Calculated properties

Cd1 Mg1 Te2 (11-20) surface (#156), 11.4 Å film | r2SCAN | surface energy 0.30 J/m2
rutile SnO2 (P42/mnm), (100) surface, 11.9 Å film | PBE (remark: doubtful: it includes the strain energy of another functional's geometry) | surface energy 1.03 J/m2